Computed values

non-crystalline SiO<sub>2</sub> bearing 4.1 surface OH groups per nm², reaction O-H* + O-Nb(OEt)4* → (O)2Nb(OEt)3* + EtOH (later ligand exchange; following O-H* + Nb(OEt)5 → O-Nb(OEt)4* + EtOH; the grafted Nb is bonded to one O and one OH of the surface), calculated in a cell of 1.45 square nanometers by rev-vdW-DF2//r2SCAN+rVV10 (remark: r2SCAN+rVV10 missed its lab check on barriers; one patch of a glass that a learned potential made) => barrier height ΔE‡ 0.31 eV, reverse barrier height measured from the adsorbed product state 0.86 eV, overall ΔE‡ including the desorption step (greatest rise from any state to any that follows it) 1.32 eV
clean (001) surface of germanium with 2×1 periodicity, reaction GeH3SiH3(g) → GeH2SiH3* + H* (dissociative adsorption) at neighbouring atoms of two dimers in one row (bare Ge and bare Ge), cell cross-section 2.56 nm² parallel to the surface by HSE06-D3(BJ)//r2SCAN+rVV10 (remark: r2SCAN+rVV10 missed its lab check on barriers) => activation energy from the adsorbed state 0.67 eV, relative energy of the transition state (zero = separated reactants) -0.11 eV, reverse activation barrier E<sub>a</sub>(rev) 1.64 eV, effective energy barrier (largest climb from any state to any later state on the path) 0.67 eV
(2×1) dimer reconstruction of silicon (100) bearing one chemisorbed hydrogen atom on each dimer atom, reaction Si-H* + GaMe3 → Si-Me* + GaHMe2 (ligand's swap with surface hydrogen), calculated in a cell of 1.18 square nanometers by HSE06-D3(BJ)//r2SCAN+rVV10 (remark: not checked against measurements) => activation energy from the adsorbed state 1.12 eV, transition state energy E<sub>TS</sub> referenced to the non-interacting reactants 0.57 eV, reverse barrier height measured from the adsorbed product state 1.23 eV, overall ΔE‡ including the desorption step (greatest rise from any state to any that follows it) 1.12 eV